Simulation summary

Hf3Al3C [Fd-3m] by r2SCAN → compression modulus 144 GPa
Y2ZrAg [P4/mmm] by r2SCAN → compression modulus 64 GPa
Au₃InSc₂ [P3̄m1] by r2SCAN → compression modulus 107 GPa
BiScZr₂ [Cmcm] by r2SCAN → compression modulus 80 GPa
Cu₁₃Mg₃ [P4mm] by r2SCAN → compression modulus 122 GPa
F₆Li₂Si [P321] by r2SCAN → compression modulus 53 GPa
H₄PdRb₂ [P4₂/mnm] by r2SCAN → compression modulus 14 GPa
Ti3Sn5S12 [Pm] by r2SCAN+rVV10 → compression modulus 35 GPa
NiPdSn₂Ti₂ [Pm] by r2SCAN → compression modulus 134 GPa
ordered SrSe₀.₂₅S₀.₇₅ [C2/m] by r2SCAN+rVV10 → compression modulus 52 GPa
Cl₉Fe₂Rb₃ [P3̄m1] by r2SCAN+U+rVV10 → compression modulus 25 GPa
Pd5As [C2/m] by r2SCAN → compression modulus 166 GPa
KVO₂(SO₄)·H₂O [P2₁2₁2₁] by r2SCAN → compression modulus 32 GPa
BrEuO [P4/nmm] by r2SCAN+rVV10 → compression modulus 40 GPa
CrS₂Sb [R3̄m] by r2SCAN → compression modulus 77 GPa
Cu₄Ni₂Sr [I4/mmm] by r2SCAN → compression modulus 113 GPa